Calculated properties

At the HSE06@PBE level, a (11-20) slab of Ga2AlP3 (No. 156) (7.8 Å thick layer) shows a calculated energy gap of 2.0 eV.
According to HSE06@PBE, a (110) film of InP (about 13 Å thick) has a calculated energy gap of 1.6 eV.